Computed values

4H-silicon carbide, complex of Al substituting for Si and vanadium substituting for Si, 4H polytype, charge -1, spin 1/2, on the hexagonal site of Si and the quasi-cubic site of Si, about Cs symmetry, nucleus: Si with 4 C at 1.85 to 1.90 Å, 3.11 Å from the atom with the most spin, mean of 2 alike | DFT-HSE06 (remark: the isotropic part lacks core polarization) | isotropic hyperfine constant a(²⁹Si): -22.7 MHz | A_dip(²⁹Si) (A∥ = A_iso + 2A_dip): -1.65 MHz